1. Pd4GaAl3 [No. 146], neutral Al-on-Ga antisite (Al(Ga)), 32-atom cell, from the pure elements: hybrid DFT (HSE06) (remark: doubtful: it includes the strain energy of another functional's geometry) E_f -0.51 eV
2. U2O2Te [I4/mmm]: PBEsol+SOC magnetic moment per atom 1.02 μ_B/atom
3. Nb4CoAg2 [Cmmm]: r2SCAN+rVV10 calculated bandgap energy 0.00 eV
4. Cs2GeI4 [No. 139]: DFT (PBEsol) incompressibility 15 GPa